{"compound": "HfZrO4", "space_group": "Pc", "system": "defect pair of a Ti atom occupying a Hf lattice site and an Y atom occupying a Zr lattice site (Ti_{Hf}–Y_{Zr}), polar orthorhombic phase, Hf and Zr in alternate (001) planes, charge 0, spin 1/2, about C1 symmetry, nucleus: Zr with 7 O at 1.98 to 2.29 Å, 3.15 Å from the atom with the most spin", "method": "PBEsol on HSE06 geometries", "remark": "not checked against measurements; a lower, rearranged state exists", "⁹¹Zr nuclear quadrupole coupling constant (NQCC) [MHz]": -37.6}
{"compound": "monoclinic ZrO2", "system": "defect pair of a Ca atom occupying a Zr lattice site and a F atom occupying an O lattice site (Ca_{Zr}–F_{O}), charge 0, spin 1/2, on the O site with 3 Zr at a mean 2.09 Å, about C1 symmetry, nucleus: Zr with 7 O at 2.05 to 2.30 Å, 4.03 Å from the atom with the most spin", "method": "r2SCAN on HSE06 geometries", "remark": "this charge is never the stable one; the sign means little, as η is near 1", "⁹¹Zr nuclear quadrupole coupling constant (NQCC) [MHz]": 24.8}